DFT results

crystal  space group  system  functional  remark  energy of formation [eV]
Hf4NO  P-1  neutral B interstitial, 36-atom cell, from the pure elements  BEEF-vdW  doubtful: it includes the strain energy of another functional's geometry  -0.25